Simulation summary

crystal  system  theory  remark  complex binding energy (energy cost of separating the pair) for (Ba(Hf)-S(O))^{4+} from Ba(Hf)^{0} + S(O)^{4+} [eV]
baddeleyite-type hafnia  S–Ba defect pair (S(O)–Ba(Hf))  PBE0  Ba_Hf–S_O(+4) may not be converged; the host may rearrange around Ba_Hf(0)  4.07